Co3In4Ga3 intermetallic (Im-3m) by r2SCAN => net magnetization 0.00 μB/atom
calcium zinc cobalt telluride (CaZn2CoTe4) (R-3m) by r2SCAN (remark: the magnetic order is undecided) => net magnetization 0.00 μB/atom
Pt4CuSb3 (Pbam) by r2SCAN+rVV10 => net magnetization 0.00 μB/atom
Zn2Sr2SiN4 (Pc) by r2SCAN => net magnetization 0.00 μB/atom
iridium zinc carbide (IrZn4C3) (Pc) by r2SCAN => net magnetization 0.00 μB/atom
rubidium neodymium tantalum oxide (RbNdTa2O6) (P-62c) by r2SCAN (remark: 4f moments left out) => net magnetization 0.00 μB/atom
PaFe2Al (Fm-3m) by r2SCAN => net magnetization 0.99 μB/atom
KBaAuTe (P4/nmm) by r2SCAN => net magnetization 0.00 μB/atom
tungsten rhenium osmium carbide (WRe4OsC3) (P-6m2) by r2SCAN => net magnetization 0.00 μB/atom
lithium lanthanum selenide (LiLaSe2) (R-3m) by HSEsol => net magnetization 0.00 μB/atom
Ti2SiO6 (P1) by r2SCAN => net magnetization 0.00 μB/atom
GeTaN3 (P21/m) by r2SCAN => net magnetization 0.00 μB/atom